Calculated properties

Task: estimate the r2SCAN meta-GGA result for the (010) face of Mn$_{3}$B (Cmcm) (Mn termination above 2 Mn).
Answer: work function 4.53 eV

Task: estimate the r2SCAN+rVV10 result for the (001) face of BaCuS$_{3}$ (P2$_{1}$) (S termination above S and Ba).
Answer: work function 4.78 eV

Q: What does r2SCAN meta-GGA give for the (001) face of Fe$_{7}$Co (P4/mmm) (2 Fe termination above 2 Fe and FeCo)?
A: The work function is 3.71 eV.

Q: What does r2SCAN meta-GGA give for the (101) face of Ca$_{2}$PdZn$_{2}$ (Immm) (a half layer of Zn termination above Ca)?
A: The work function is 3.33 eV.